Calculated properties

We ran rev-vdW-DF2 on a two-dimensional crystal of ordered W0.5Mo0.5Te2 (No. 12) (1L) and found that its mean electron mass is 0.46 m_e.
We ran r²SCAN on Lu2VAsO8 (No. 119) and found that its mean electron mass is 2.17 m_e.
We ran LDA on ZnSn3O4 (I4mm) and found that its mean electron mass is 0.34 m_e.
When ordered Ba0.5Sr0.5ZrO3 (No. 225) is calculated with RPBE, the mean electron mass is 0.53 m_e.
We ran PBE+D3(BJ) on a two-dimensional crystal of GeP (No. 12) (1L) (remark: doubtful: the result may owe much to the strain of another method's geometry) and found that its mean electron mass is 0.25 m_e.
We ran GGA-PBEsol on ScAlO3 (No. 74) and found that its mean electron mass is 1.65 m_e.
When a two-dimensional crystal of In5GaTe2Se4 is calculated with LDA, the mean electron mass is 0.16 m_e.
We ran LDA on LaYTa2O8 (No. 3) and found that its mean electron mass is 1.68 m_e.
We ran r²SCAN on ordered Sn0.25Si0.75C (No. 215) and found that its mean electron mass is 0.50 m_e.
When Cd6S5Se (No. 1) is calculated with BLYP+D3, the mean electron mass is 0.12 m_e.
We ran GGA-PBEsol on HfSnSiGeO8 (No. 119) and found that its mean electron mass is 0.33 m_e.
We ran PBE+D3(BJ) on ordered W0.5Mo0.5S0.5Se1.5 (No. 8) (remark: doubtful) and found that its mean electron mass is 0.53 m_e.
When KRbSn2O3 (No. 166) is calculated with GGA-PBE, the mean electron mass is 0.24 m_e.
We ran GGA-PBEsol on GaAlSeS2 (Cm) and found that its mean electron mass is 0.57 m_e.
When Cs2PbCdBrCl5 (No. 47) is calculated with GGA-PBEsol, the mean electron mass is 0.34 m_e.
When a sheet of ZrS3 is calculated with LDA, the mean electron mass is 0.52 m_e.
We ran GGA-PBE on Y4HfTi2SnO14 (C2/m) (remark: doubtful) and found that its mean electron mass is 1.75 m_e.
When GaAl2SbAs2 (No. 22) is calculated with GGA-PBE, the mean electron mass is 0.06 m_e.
We ran rev-vdW-DF2 on a two-dimensional crystal of Hf2SnS6 (No. 12) (1L) and found that its mean electron mass is 0.49 m_e.
We ran GGA-PBEsol on ordered Cs0.5Rb0.5H2PO4 (No. 6) and found that its mean electron mass is 0.49 m_e.
When ordered Hf3Sn0.5Si0.5O8 (No. 12) is calculated with GGA-PBE, the mean electron mass is 0.52 m_e.
We ran GGA-PBEsol on Mg2CdSnZn4O8 (No. 1) (remark: doubtful) and found that its mean electron mass is 0.70 m_e.
We ran GGA-PBEsol on InBiF4 (No. 4) and found that its mean electron mass is 0.82 m_e.
When ZnCd3TeSe3 (R3m) is calculated with r²SCAN+D3(BJ), the mean electron mass is 0.10 m_e.
We ran non-SCC DFTB+LJ (tight binding) on a two-dimensional crystal of BN (No. 42) (2-layer-thick film) and found that its mean electron mass is 0.52 m_e.
We ran GGA-PBEsol on ordered Hf0.5Zr0.5GeO4 (No. 89) and found that its mean electron mass is 1.08 m_e.
When a two-dimensional crystal of WSeTe (No. 58) (1L) is calculated with rev-vdW-DF2 (remark: doubtful), the mean electron mass is 0.35 m_e.
When ordered BiSI0.25Cl0.75 (No. 6) is calculated with PBE+D3(BJ), the mean electron mass is 0.42 m_e.
When ordered Ba0.5Sr0.5Zr0.5Ti0.5O3 (No. 47) is calculated with r²SCAN, the mean electron mass is 0.66 m_e.
We ran GGA-PBE on InAlO3 (No. 167) and found that its mean electron mass is 0.26 m_e.
We ran PBE+D3 on Ga3AsSbP (No. 8) and found that its mean electron mass is 0.06 m_e.
When monoclinic InSe (C2/m) is calculated with LDA (remark: doubtful), the mean electron mass is 0.20 m_e. Experimentally, InSe (phase not stated) has an electron mass of 0.143 m_e.